AsGePZn (I212121), 1:1 superlattice by r2SCAN -> mean As–neighbor distance (4 nearest neighbors) 2.431 Å
Ga3AlSb2As2 (Amm2), 1 + 1 superlattice by r2SCAN -> mean As–neighbor distance (4 nearest neighbors) 2.501 Å
In4AsPSb2 (Pm), 1 + 1 superlattice by r2SCAN -> mean As–neighbor distance (4 nearest neighbors) 2.688 Å, mean P–neighbor distance (4 nearest neighbors) 2.632 Å